Computed values

[DFT-r2SCAN] La3CuSnS7 [P63]: calculated energy gap = 0.00 eV